## hexagonal N3Nb2Ti (P-6m2)
r²SCAN results
remark: doubtful
phonon resistivity ρph parallel to c at room temperature: 198.2 μΩ·cm